formula	space group	functional	result
silver cadmium fluoride (Ag2CdF6)	P-1	r²SCAN shifted to the HSE06 gap	static refractive index n(0) 1.81; high-frequency dielectric constant 3.31; refractive index at 589 nm 1.92; birefringence Δn at long wavelengths 0.441; birefringence (λ = 589 nm) 0.612; Abbe value 6.0
silver gold niobium selenide (AgAuNb2Se4)	P-3m1	r2SCAN	EFG tensor eigenvalue V_zz for Au -35.6 ×10²¹ V/m²; Au quadrupolar asymmetry parameter η_Q 0.00; Au quadrupolar coupling magnitude 470 MHz; highest Au NQR frequency 235 MHz